Calculated properties

PBEsol gives L10 CoPt(110) surface [P4/mmm] (7.5 Å film) an E_vac − EF of 5.2 eV.